Calculated properties

- hydroxylated monoclinic HfO2(-111), with 2.3 terminal OH and 2.3 bridging OH per nm², surface Hf atom (bonded to 6 O, and to O of the adsorbate; 1.5 Å below the adsorbate-free surface's top heavy atom; one of 2 alike) beside intact adsorbed acetylacetone (enol), coverage 0.76 per nm²: PBEsol ΔSCF on r2SCAN+rVV10 geometries (remark: its lab check passed, but had no case like this; at best metastable, as a reacted form is lower; a bond of the surface opens; less sure for a transition metal in a compound) core-level Hf 4f7/2 binding-energy shift (relative to the substrate's own line) 0.03 eV